Calculated properties

formula, case, theory, remark, average bond length for the stretching mode [Å]
"SiO₂(101) (α-cristobalite, 4.9 single silanols/nm²)", "band of the Si-O stretch of OH bonded to Si (mixed with the motion of the slab's own bonds; bend of OH bonded to Si; the higher in wavenumber of 2 such; 2 modes per cell) at the reacting site after the step O-H* + SiMe3(OEt) → O-SiMe2(OEt)* + CH4, 1.6 nm² cell", rev-vdW-DF2, the product may have lower forms, 1.630